r²SCAN run on Ge4 Hf1 Mo1 (C2/m, #12), on the lattice of NbMoGe4 finished: mean distance to the closest neighbouring atom = 2.698 Å, ⟨dNN⟩ (Hf site, 10-fold coordination) = 2.792 Å